Computed values

With r²SCAN+rVV10, we obtain for P21/c Pd7Se2(100) on P21/c MoO2(10-1), fit 2 a work of separation per unit area of 1.19 J m-2, a shortest distance across the interface of 2.08 Å and a CPD of 0.334 eV. Calculations on hexagonal TaS2 (0001)/monoclinic Ba3As14 (011) with r²SCAN+rVV10 yield a shortest distance across the interface of 2.39 Å and an interface dipole of 1.72 eV. Calculations on monoclinic TaAs2 (20-1)/rhombohedral BaTiF6 (11-20) with r²SCAN+rVV10 yield a shortest distance across the interface of 2.38 Å and an interface dipole of 0.408 eV. With r²SCAN+rVV10, we obtain for orthorhombic SiSe2 (010)/tetragonal Ba2ZrO4 (001) a work of separation per unit area of 0.267 J m-2, a shortest distance across the interface of 3.13 Å and an interface dipole of 0.539 eV. Calculations on cubic V3Sn (110)/monoclinic TiS3 (001) with r²SCAN+rVV10 (remark: this method failed a lab check: work of separation) yield a work of separation per unit area of 4.63 J m-2. Calculations on tetragonal CoPt (100)/tetragonal HgCdTe2 (100) [zincblende (110)] with r²SCAN+rVV10 yield a shortest distance across the interface of 2.64 Å and an interface dipole of 0.428 eV. Calculations on cubic ZnSe (110) grown on cubic Ag2O (110), coincidence cell 2 with r²SCAN+rVV10 with HSE06 band edges yield a valence band offset E_v(ZnSe) − E_v(Ag2O) of -0.239 eV and a conduction band offset E_c(ZnSe) − E_c(Ag2O) of 1.07 eV. With r2SCAN meta-GGA, we obtain for LaTa/a-Al2O3 (remark: a learned potential made the glass) a vacuum work function of the separated metal slab of 2.72 eV and an ideal work of separation with unrelaxed surfaces of 2.72 J m-2.